First-principles data

Task: estimate the LAK result for Ga3P2N in Cc, #9 (remark: doubtful: it includes the strain energy of another functional's geometry).
Answer: energy of formation -0.48 eV/atom

Task: estimate the vdW-DF-C09 result for Hf2AgCd in P4mm (under -1.5% of biaxial strain in the (001) plane).
Answer: density of states within about 0.4 eV of the Fermi level 0.495 states/eV per atom

Task: estimate the SevenNet-l3i5 (machine-learned potential) result for Pt3Se2Te4 in Cm.
Answer: energy of formation -0.41 eV/atom

Q: What does PBE give for the (010) surface of alpha-tin monosulfide in Pnma, #62 (slab thickness = 10.1 Å)?
A: The surface energy is 0.37 J/m2.

Task: estimate the PET-OMat-S (machine-learned potential) result for neutral antisite Zr on the Pd sublattice (7-fold site) in ordered Zr0.5Ti0.5PdSi2 in Pm, #6 (relative to the pure elements, supercell of 32 atoms).
Answer: defect formation energy -0.74 eV

Task: estimate the r2SCAN result for a neutral Sn vacancy in Si2GeSn in P3m1 (36-atom cell).
Answer: mean outward shift of the defect site's first shell of neighbours -0.785 Å and largest shift of a host atom 2.554 Å

Q: What does r2SCAN give for the (10-10) surface of Ni2In3 in P-3m1, #164 (slab thickness = 11.3 Å) (remark: doubtful: it includes the strain energy of another functional's geometry)?
A: The surface energy is 1.38 J/m2.

Q: What does LDA give for a Fe-for-Cu substitution in CuTi2S4 in I41/amd, #141 (substituted fraction x = 1/4) (remark: doubtful: it includes the strain energy of another functional's geometry)?
A: The substitution energy is 0.69 eV.

Task: estimate the r2SCAN+D4 result for In2AlGaS2Se2 in Pm.
Answer: hole mass (harmonic mean over directions) 0.363 m_e

Task: estimate the PBEsol result for ordered CdS0.2Te0.8 in R3m, #160.
Answer: calculated smallest direct gap 0.234 eV

Q: What does optB88-vdW give for TaNbWSe6 in Cm, #8 (remark: doubtful: the average over energy may be far from the value at the Fermi level itself, and can even change the other way)?
A: The density of states within about 0.4 eV of the Fermi level is 0.406 states/eV per atom.

Task: estimate the r2SCAN result for W5Mo in Cmmm.
Answer: volume 15.9 Å³/atom

Q: What does r2SCAN give for CrNi3 in I4/mmm, #139 (remark: not the ground state)?
A: The net moment is 0.42 μB/atom.

Task: estimate the PBEsol result for a (010)-oriented film of ordered Hf0.5Zr0.5O2 (approximately 10 Å thick, indexed in the unit cell of the ordered structure).
Answer: lattice constant a 5.048 Å, lattice constant b 5.231 Å, mean distance to the nearest neighbour 2.052 Å and height between the outermost atoms 9.259 Å

Task: estimate the PBE+D3 result for the (11-20) surface of GaAlO3 in R3c, #161 (slab thickness = 7.4 Å) (remark: doubtful: it includes the strain energy of another functional's geometry).
Answer: surface energy 2.01 J/m2

Task: estimate the PET-OMat-S (machine-learned potential) result for a Si-for-P substitution in CuAu-type In0.5Ga0.5P (substituted fraction x = 1/16).
Answer: substitution energy 1.44 eV

Task: estimate the r2SCAN+rVV10 result for the (11-20) surface of PbCdSSe in R3m, #160 (slab thickness = 4.2 Å).
Answer: surface energy 0.39 J/m2

Task: estimate the PBE result for Ga3Sn in Cm, #8.
Answer: lowest optical phonon at the zone centre (negative if imaginary) 47.97 cm⁻¹

Task: estimate the AM05 result for a neutral vacancy on the Si sublattice (site 6 of 6) in ordered Sn0.4Si0.6 in R3m, #160 (30-atom host supercell, Si-rich regime) (remark: doubtful: it includes the strain energy of another functional's geometry).
Answer: defect formation energy 1.51 eV

Task: estimate the LAK result for BaSrZrNbO6 in F-43m, #216 (remark: doubtful).
Answer: density of states within about 0.4 eV of the Fermi level 0.206 states/eV per atom

Q: What does PBEsol give for a neutral Li vacancy (14-fold site) in alpha-LiH2N in I-4 (32-atom cell)?
A: The calculated widest gap near the Fermi level is 2.829 eV and the calculated gap between filled and empty levels is 0.000 eV.

Task: estimate the PBEsol result for a neutral vacancy on the Hf sublattice (next to 2 C and 4 N) in Hf2Zr2CN3 in Imm2, #44 (32-atom supercell).
Answer: density of states within about 0.4 eV of the Fermi level 0.226 states/eV per atom

Q: What does PET-MAD-S 1.6 (machine-learned potential) give for the (100) surface of SnGe in Pmna (8.6 Å film, hydrogen-capped)?
A: The surface energy relative to the bulk and H2 molecules is 0.439 J/m².

Task: estimate the vdW-DF result for ordered Cs0.5Rb1.5LiInCl6 in R3m, #160.
Answer: volume 29.5 Å³/atom

Task: estimate the rVV10 result for Sn2SSe in Pmn21.
Answer: calculated widest gap near the Fermi level 0.743 eV and calculated gap between filled and empty levels 0.743 eV

Q: What does GFN1-xTB (tight binding) give for NbW3SSe7 in P3m1, #156?
A: The density of states within about 0.4 eV of the Fermi level is 0.297 states/eV per atom.

Q: What does PBE give for the (010) surface of CdTaVO6 in Cm, #8 (slab thickness = 5.5 Å)?
A: The calculated smallest direct gap is 1.986 eV.

Q: What does PBE0 give for ordered Al0.75In0.25As0.25Sb0.75 in Pm, #6 (remark: doubtful: it includes the strain energy of another functional's geometry)?
A: The energy of mixing from Al4AsSb3 and In4AsSb3 in the Amm2 structure is 9.592 meV/atom.

Task: estimate the r2SCAN result for a C-for-N substitution (next to 1 Al and 3 In) in ordered In0.5Al0.5N in R3m, #160 (substituted fraction x = 1/14).
Answer: net spin moment of the cell 0.997 μB and largest spin moment on one atom 0.250 μB

Q: What does PBE+D3(BJ) give for a neutral vacancy on the S sublattice (site 2 of 2) in GeSSe in P3m1, #156 (relative to the pure elements, supercell of 24 atoms)?
A: The defect formation energy is 1.15 eV.

Task: estimate the MACE-MPA-0+D3(BJ) (machine-learned potential) result for an As-for-Se substitution in ordered In0.5Ga0.5S0.5Se0.5 in R3m, #160 (substituted fraction x = 1/7).
Answer: substitution energy 1.51 eV

Task: estimate the PBE+D3(BJ) result for Mo3Se2S4 in P1.
Answer: hole mass (harmonic mean over directions) 0.776 m_e and energy of mixing from MoSe2 and MoS2 in the R3m structure -0.586 meV/atom